Computed values

Formula & Case & Theory & Remark & Result \\
\hline
O3≡Si• dangling bond near the SiO2/Si0.75Ge0.25(110) interface, with the Si0.75Ge0.25 pseudomorphically strained to Si & 4.3 Å into the amorphous SiO2 from interface 2, total charge 0, reaction: Si• + H2 → Si-H + H & LC-ωPBE & one path at one site in one model; the products have a lower arrangement; the same calculation in HSE06 missed its lab check & final-state energy on the reaction path, measured from the unreacted neutral dangling bond and isolated H2 0.48 eV \\
SiO2 on Si(001) & Si dangling bond (backed by three Si, a model of the Pb1 centre) near the interface, 0.6 Å into the Si from interface 2, total charge 0, reaction: Si• + H2 → Si-H + H & RPBE & one path at one site in one model; the end is hardly a minimum; the products have a lower arrangement; the same calculation in HSE06 missed its lab check & final-state energy on the reaction path, measured from the unreacted neutral dangling bond and isolated H2 1.50 eV \\
Si dangling orbital (•Si≡Ge2Si) in the near-interface region of HfO2/SiO2 on (001)-oriented Si0.75Ge0.25 strained to the Si lattice & 0.6 Å into the Si0.75Ge0.25 from interface 4, the lower (001) face of Si0.75Ge0.25 against SiO2, total charge 0, reaction: Si• + H2 → Si-H + H & LC-ωPBE & one path at one site in one model; the released atom ends up bonded, not free; an end point may not be fully relaxed; the path dips below its end; the same calculation in HSE06 missed its lab check & final-state energy on the reaction path, measured from the unreacted neutral dangling bond and isolated H2 1.02 eV \\
Si dangling bond (two Si and one O back bonds) near the interface of Al-doped HfO2/SiO2/Si(001) & 0.5 Å into the Si from interface 1, the upper (001) face of Si against SiO2, total charge 0, reaction: Si• + H2 → Si-H + H & r2SCAN+rVV10 & one path at one site in one model; the end is hardly a minimum; the same calculation in HSE06 missed its lab check & final-state energy on the reaction path, measured from the unreacted neutral dangling bond and isolated H2 0.85 eV \\
N-Ga2Al dangling bond near the polar Al0.25Ga0.75N/Si3N4 interfaces & 1.0 Å into the Al0.25Ga0.75N from interface 2, the N face, (000-1), of Al0.25Ga0.75N against Si3N4, total charge 0, reaction: N• + H2 → N-H + H & RPBE & one path at one site in one model; the bonds that change differ from those named; the released atom ends up bonded, not free; an end point may not be fully relaxed; the path dips below its end; not checked against measurements & final-state energy on the reaction path, measured from the unreacted neutral dangling bond and isolated H2 0.73 eV \\
gallium dangling bond back-bonded to three nitrogen atoms near the interface of Si3N4 on polar GaN faces & 0.6 Å into the GaN from interface 1, the Ga face, (0001), of GaN against Si3N4, total charge 0, reaction: Ga• + H2 → Ga-H + H & LC-ωPBE & one path at one site in one model; the released atom ends up bonded, not free; an end point may not be fully relaxed; not checked against measurements & final-state energy on the reaction path, measured from the unreacted neutral dangling bond and isolated H2 1.23 eV; total-energy change from separated reactants to separated products 0.89 eV \\
near-interface C dangling bond with three Si back-bonds at SiO2 on both polar faces of 4H-SiC, in model 4 & 0.8 Å into the 4H-SiC from interface 2, the C face, (000-1), of 4H-SiC against SiO2, total charge 0, reaction: C• + H2 → C-H + H & r2SCAN+rVV10 & one path at one site in one model; the products have a lower arrangement; the same calculation in HSE06 missed its lab check & final-state energy on the reaction path, measured from the unreacted neutral dangling bond and isolated H2 0.44 eV \\
As dangling bond with one As, one Ga and one In back-bond near the Al2O3/As-terminated In0.5Ga0.5As(001) interface & 1.4 Å into the In0.5Ga0.5As from interface 2, the lower As-terminated (001) face of In0.5Ga0.5As against Al2O3, total charge 0, reaction: As• + H2 → As-H + H & LC-ωPBE & one path at one site in one model; the dangling bond's spin starts on another atom; the released atom ends up bonded, not free; the end is hardly a minimum; not checked against measurements & final-state energy on the reaction path, measured from the unreacted neutral dangling bond and isolated H2 0.17 eV \\
N dangling bond (backed by two Si) near the interface of Si3N4 on Si(001) & 3.1 Å into the amorphous Si3N4 from interface 1, total charge 0, reaction: N• + H2 → N-H + H & DFT-HSE06 & one path at one site in one model; the products have a lower arrangement; not checked against measurements & final-state energy on the reaction path, measured from the unreacted neutral dangling bond and isolated H2 -0.09 eV \\
N dangling bond (backed by three Ga) near the interface of SiO2 on GaN(1-100) & 0.8 Å into the GaN from interface 1, total charge 0, reaction: N• + H2 → N-H + H & LC-ωPBE & one path at one site in one model; the products have a lower arrangement; not checked against measurements & final-state energy on the reaction path, measured from the unreacted neutral dangling bond and isolated H2 -0.29 eV \\